First-principles data

## RuPd2Pt9 (P4/mmm), 99Ru Mössbauer spectrum
r²SCAN results
Ru isomer shift δ (vs. Ru metal): -0.39 mm/s
ruthenium nuclear quadrupole coupling e²Qq: 0.09 mm/s
principal EFG component Vzz at the Ru site: 1.19 ×10²¹ V/m²
asymmetry parameter of the electric field gradient at Ru: 0.15

## arsenopyrite-type RuAsS, 99Ru Mössbauer resonance
r²SCAN results
Ru isomer shift δ (vs. Ru metal): -0.38 mm/s
ruthenium nuclear quadrupole coupling e²Qq: -0.67 mm/s
principal EFG component Vzz at the Ru site: -8.61 ×10²¹ V/m²
asymmetry parameter of the electric field gradient at Ru: 0.10

## RuSn4 (I4/mmm), 99Ru Mössbauer spectrum
r²SCAN results
Ru isomer shift δ (vs. Ru metal): -0.56 mm/s
ruthenium nuclear quadrupole coupling e²Qq: 0.28 mm/s
principal EFG component Vzz at the Ru site: 3.66 ×10²¹ V/m²
asymmetry parameter of the electric field gradient at Ru: 0.00

## tetragonal Sc3Co2Ru (P4/mmm), 99Ru Mössbauer resonance
r²SCAN results
Ru isomer shift δ (vs. Ru metal): -0.07 mm/s
ruthenium nuclear quadrupole coupling e²Qq: 0.01 mm/s